First-principles data

hexagonal La2O3 (No. 164) | r2SCAN with independent particles and HSE06's gap, at long wavelengths | long-wavelength birefringence in the independent-particle approximation: 0.026 | zero-frequency IPA refractive index n(0): 2.04; vs expt.: refractive index = 1.89 (at 2000 nm)
monoclinic MgBe2Te3 (No. 9), temperature: 300, grain: 1 | r2SCAN+rVV10 | c-axis lattice thermal conductivity at room temperature from the Boltzmann transport equation with r2SCAN: 15.77 W/(m K)
Ba5B4O10F2 (C2/c) | DFT-r2SCAN | mass per unit volume: 4.87 g cm⁻³ | energy relative to competing phases: 0 meV atom⁻¹ | cohesive energy of the solid: 6.26 eV/atom
monoclinic Ga2Sb2C4N2H16S7 (No. 15) | r2SCAN+rVV10 | calculated bandgap energy: 2.94 eV
chalcopyrite ZnGeSb2 (I-42d), gap: own, wavelength: 365, period: 100, width: 30, height: 150 | Meep, on r2SCAN | polarization extinction ratio (PER) of the wire grid at 365 nm: 43.4 dB | pass-axis transmittance of the wire grid at 365 nm: 61 %
tetragonal Rb2OsO2F4 (No. 139) | DFT-HSE06 | calculated bandgap energy: 3.11 eV
monoclinic Ga2Si2O7 (No. 15) | DFT-r2SCAN | bulk modulus: 129 GPa
Ti6ON2 (P42/mnm), spin-orbit: if heavy | phonons alone in r2SCAN, at 300 K | phonon-limited electrical resistivity at room temperature: 34.07 micro-ohm cm | electron mean free path λ at room temperature (r2SCAN, with any SOC correction): 5.2 nm
rhombohedral Sc2SiS (No. 166) | r2SCAN+rVV10 | average volume per atom: 19.0 Å3/atom
orthorhombic BaIn2Te4 (No. 66) | DFT-r2SCAN | enthalpy of formation: -0.98 eV/atom
tetragonal Ba2ScO4 (No. 139) | DFT-r2SCAN | min. plasma freq. over all directions: 1.22 eV | intraband plasma frequency maximised over crystal directions: 1.74 eV | a-axis plasma frequency: 1.22 eV | plasma frequency along the b axis: 1.22 eV | c-axis plasma frequency: 1.74 eV | RMS Fermi velocity vF,rms: 1.46 10⁵ m/s
tetragonal V4Zn5 (301) surface (No. 139) | DFT-r2SCAN | vacuum work function: 4.61 eV